Calculated properties

[DFT (PBEsol)] HfZrSi₂O₈ (space group C222): calculated minimum vertical band gap = 3.676 eV
[HSE06@PBE] SnCO₄ (space group Cc), +2% biaxial strain in the (001) plane: calculated minimum vertical band gap = 4.188 eV
[PBE0@PBE] In2SeS (space group P-6m2), -2% biaxial strain in the (0001) plane: calculated minimum vertical band gap = 2.342 eV
[PBE0@PBE] Cs₃Rb₃O₂Br₂ (space group Fmmm), +3% biaxial strain in the (001) plane: calculated minimum vertical band gap = 2.238 eV